CaLa2Se4 (space group P2/m) | r2SCAN+rVV10 (remark: without LO-TO splitting) | highest-frequency Γ mode without LO–TO splitting: 208 cm^-1
C16H14K2N6O5 (space group C2) | r2SCAN+rVV10 (remark: without LO-TO splitting) | highest-frequency Γ mode without LO–TO splitting: 3444 cm^-1